First-principles data

With GGA-PBEsol, we obtain for KMg2Cd2P3 [R-3m] (remark: without LO-TO splitting) a highest Γ-point phonon frequency of 377 cm-1.